Computed values

DD-r²SCAN gives the Ti_B defect in c-BAs (net magnetization 1 μB (q = 0), 2 μB (q = -1)) (remark: such values missed their lab check) a Franck–Condon energy EFC in final charge state 0, from the ground-state geometry of initial charge state -1 of 0.03 eV, a Huang–Rhys factor in charge state 0, starting from the geometry of charge state -1 of 1.1, an effective mode energy in charge state 0, one-dimensional 0/-1 configuration coordinate of 27 meV, a Franck–Condon energy EFC in final charge state -1, from the ground-state geometry of initial charge state 0 of 0.03 eV, a Huang–Rhys factor in charge state -1, starting from the geometry of charge state 0 of 1.1 and an effective mode energy in charge state -1, one-dimensional 0/-1 configuration coordinate of 28 meV.
DFT (r2SCAN) gives the Al_Ga–Fe_Ga pair in wurtzite GaN (P6_3mc) (net magnetization 5 μB (q = 0), 4 μB (q = -1)) (remark: one charge would lose its carrier to a band; such values missed their lab check) a Franck–Condon energy EFC in final charge state 0, from the ground-state geometry of initial charge state -1 of 0.47 eV, a Huang–Rhys factor in charge state 0, starting from the geometry of charge state -1 of 6.9, an effective mode energy in charge state 0, one-dimensional 0/-1 configuration coordinate of 62 meV, a Franck–Condon energy EFC in final charge state -1, from the ground-state geometry of initial charge state 0 of 0.44 eV, a Huang–Rhys factor in charge state -1, starting from the geometry of charge state 0 of 6.7 and an effective mode energy in charge state -1, one-dimensional 0/-1 configuration coordinate of 58 meV.